Calculated properties

DFT-HSE06 predicts that Ge5Si in P3m1 (+0.8% uniaxial strain along [0001]) has a calculated band gap of 0.97 eV.
DFT-PBEsol gives CaYGaSi in Amm2 a V/N of 22.9 Å^3/atom.
r2SCAN+rVV10 gives CdSnS2 in P63mc, hexagonal a lowest optical phonon frequency at Γ (imaginary shown as negative) of 22.18 1/cm.
PET-MAD-S 1.6+D3(BJ) (machine-learned potential) gives Rb2ZrCl2Br4 in C2/m, monoclinic a bulk modulus of 17 GPa.
DFT-r2SCAN predicts that Y3As2Bi in P-3m1, trigonal (+0.8% biaxial strain in the (0001) plane) has a lowest optical phonon frequency at Γ (imaginary shown as negative) of 82.28 1/cm.
DFT-PBEsol gives YAsO3 in R3m a C13 of 51.33 GPa, a C33 of 63.04 GPa, a C44 of 18.90 GPa, a VRH Poisson's ratio of 0.367, a longitudinal wave speed c_L in a polycrystal of 4.974 km/s and a polycrystalline shear wave velocity of 2.280 km/s.
DFT-HSE06 predicts that AlB2N3 in Imm2, orthorhombic (-0.5% uniaxial strain along [010]) has a calculated band gap of 4.49 eV.
GW (G0W0 from HSE06) gives Mg6GeO8 in Fm-3m (at 12 GPa) a calculated band gap of 8.11 eV.
r2SCAN+rVV10 predicts that HfZr2Pt3Ga3 in Amm2, orthorhombic has a N(E) within ~0.2 eV of E_F of 0.221 states/eV per atom.
optB88-vdW gives InGaSbAs in P3m1, trigonal a V/N of 30.4 Å^3/atom.
vdW-DF-cx predicts that Mg2Cd2HgSeTe4 in Cm, monoclinic has a V/N of 32.8 Å^3/atom.
DFT-PBEsol gives Ta4ZrNb in P2/m, monoclinic a calculated density of 13.76 g/cm3, a ⟨d_NN⟩ of 2.842 Å, an average distance d_avg from Nb to the 8 nearest atoms of 2.906 Å and an average distance d_avg from Zr to the 8 nearest atoms of 2.906 Å.